DFT results

With r²SCAN, we obtain for Mg2Tb Laves phase a shear modulus μ of 23.8 GPa, a Young modulus of 60.6 GPa, a Poisson's coefficient ν of 0.27, a D_calc of 4.42 g/cm³, a hydrostatic bulk modulus of 44.3 GPa and a Ranganathan–Ostoja-Starzewski anisotropy index of 0.14.
With r²SCAN, we obtain for In3AgHf4 in I4/mmm a shear modulus μ of 49.7 GPa, a Young modulus of 130 GPa, a Poisson's coefficient ν of 0.30, a D_calc of 11.6 g/cm³, a hydrostatic bulk modulus of 110 GPa and a Ranganathan–Ostoja-Starzewski anisotropy index of 0.75.